First-principles data

Ru(cod) adsorbed on Ru(0001), cod: 1,5-cyclooctadiene / optB88-vdW//rev-vdW-DF2 (remark: the same calculation in rev-vdW-DF2 missed its lab check) / formation energy (against Ru(s), CH4(g) and H2(g)) 7.24 eV
amorphous InGaZnO4 (cooled at 3 K/ps), Ga atom (bonded to 4 O; 3.36 Å from the defect) at an O vacancy (charge +2; the missing O was bonded to 1 In, 1 Ga and 2 Zn; nearest metals Zn at 2.1 Å, Zn at 2.2 Å, Ga at 2.2 Å, In at 2.3 Å and Ga at 2.9 Å) / LAK on r²SCAN geometries (remark: such values missed their lab check; a learned potential made the glass) / quadrupole coupling C_Q of ⁷¹Ga -21.4 MHz
Si(100)-(2×1), with one H on each dimer atom, bis(2,4-dimethylpentadienyl)ruthenium adsorbed, 1.18 nm² cell / r²SCAN+rVV10 (remark: crowded by its periodic images) / shortest distance from the molecule's H to the surface's H 2.23 Å
tungsten (#229), Co on W's site at the coherent twin boundary on (112) / PBEsol on r²SCAN geometries (remark: not checked against measurements; this method finds another magnetic state) / segregation energy (on the site nearest the fault plane, negative if bound) -0.076 eV / segregation energy (on the lowest site near the fault, negative if bound) -0.502 eV
3C-gallium phosphide, P vacancy defect (Vac_P), charge -2, spin 1/2, about C2 symmetry, nucleus: P with 4 Ga at 2.34 to 2.41 Å, 2.41 Å from the atom with the most spin, mean of 2 alike / PBEsol on HSE06 geometries (remark: this charge is never the stable one; the isotropic part lacks core polarization; in a test radical the isotropic part was over 25% off the all-electron value) / isotropic ³¹P hyperfine coupling a 75.7 MHz / axial ³¹P hyperfine coupling b (A∥ = a + 2b) 9.85 MHz
OH-terminated amorphous SiO2 (4.1 OH nm⁻²), O atom (in a molecule with no bond to the surface; bonded to C; one of 6 alike) of intact adsorbed dicobalt hexacarbonyl tert-butylacetylene, coverage 0.69 × 10¹⁴ cm⁻² / PBEsol ΔSCF on r²SCAN+rVV10 geometries (remark: its lab check passed, but had no case like this; one small patch, and a learned potential made the glass; the surface is metastable, as it has a lower form) / core-level O 1s binding energy (from the vacuum level of the adsorbate-free surface, calibrated to one measured line) 538.91 eV / core-level O 1s binding-energy shift (relative to the substrate's own line) 0.75 eV
gas-phase reaction [CdH2]2 → 2 CdH2 / a collision-limit estimate on ωB97M(2)//PBE0-D3(BJ) (remark: not checked against measurements; the dimer is a loose pair) / log10 of an upper bound on the high-pressure rate constant in s⁻¹ (200 °C) 11.7 / log10 of an upper bound on the high-pressure rate constant in s⁻¹ (300 °C) 12.2 / log10 of an upper bound on the high-pressure rate constant in s⁻¹ (400 °C) 12.5
Σ11 (110)/(-7 -7 12)[1-10] asymmetric tilt grain boundary in bcc Mo / DFT (r2SCAN) / radius of the largest interstitial hole, to the nearest nucleus 2.14 Å
β-silicon nitride, antisite Si on the N sublattice neighboring H at an interstitial site (Si_N–H_i), charge -1, spin 1/2, on the N site with 3 Si at a mean 1.74 Å, about C1 symmetry, nucleus: Si with 1 H at 1.57 Å and 3 Si at 2.14 to 2.22 Å, part of the defect and with the most spin / hybrid DFT (HSE06) (remark: this charge is never the stable one; the isotropic part lacks core polarization) / principal ²⁹Si hyperfine value (smallest in size) -460 MHz / principal ²⁹Si hyperfine value (middle in size) -488 MHz / principal ²⁹Si hyperfine value (largest in size) -512 MHz
B2 PtSc, after r2SCAN structural relaxation / DFT (r2SCAN) (remark: the lattice has imaginary phonons at 295 K in one or more functionals) / mean Fermi velocity 8.51 ×10⁵ m/s
ALD surface step Co(CH3CH(CH3)NCHCHNC(CH3)CH3)* → Co* + CH3CH(CH3)NCHCHNC(CH3)CH3* on the Al/Co-terminated CoAl(110) slab / harmonic transition-state theory on RPBE//rev-vdW-DF2 (remark: the saddle has no imaginary mode on a rigid slab; may include the slab's own magnetism; the program warned about an electronic state) / log10 of the forward rate constant in s⁻¹ (200 °C) 0.7 / log10 of the forward rate constant in s⁻¹ (300 °C) 2.8 / log10 of the forward rate constant in s⁻¹ (400 °C) 4.3
4H-silicon carbide (#186), native C interstitial neighboring H at an interstitial site (C_i–H_i), 4H polytype, charge 0, spin 1/2, about Cs symmetry, nucleus: H with 1 C at 1.09 Å, part of the defect, 2.04 Å from the atom with the most spin / DD-PBE0 on HSE06 geometries / isotropic ¹H hyperfine coupling a -5.95 MHz / axial ¹H hyperfine coupling b (A∥ = a + 2b) 3.51 MHz / net spin on the atom (in its Voronoi cell) 0.005 electrons
zircon-type hafnium silicate, Y-on-Hf substitution (Y_Hf) / r²SCAN with HSE06 band edges + a polaron self-interaction correction (remark: such peaks were too low in GaN; this method missed its lab check on levels) / emission peak if radiative (electron capture at charge 0) 5.29 eV
coincidence interface of Al-terminated θ-CuAl2(001) with two sheets of graphene, 3:20 interface supercell, layers twisted by 15°, graphene lattice strained 3.5% and -0.4% / RPBE+D4 (remark: the same calculation in r2SCAN missed its lab check; an idealized interface; the partner is strained, as a thick film wouldn't be; a lower structure may exist; its dispersion energy is unsure) / work of adhesion 0.37 J/m²
monoclinic hafnium oxide (#14), Si-on-Hf substitution (Si_Hf), charge state -1, C1 symmetry / DFT (r2SCAN) / mean distance from Si to 3 O neighbours (for the defect's Si) 1.680 Å / net spin moment 1 μB
Y3Pt2Ga9 (Immm), r2SCAN structure, axes a < b < c / DFT (PBEsol) / mean Fermi velocity 6.28 ×10⁵ m/s
gaseous AlCl2(PH3), name: dichloro(phosphine)aluminium / PBE0-D3(BJ)//ωB97X-D3(BJ) (remark: not checked against measurements) / vertical ionization energy 7.47 eV / adiabatic ionization energy 6.37 eV / vertical electron affinity 0.98 eV / adiabatic electron affinity (the anion is in loosely held pieces) 1.78 eV / anion vertical detachment energy (the anion is in loosely held pieces) 2.90 eV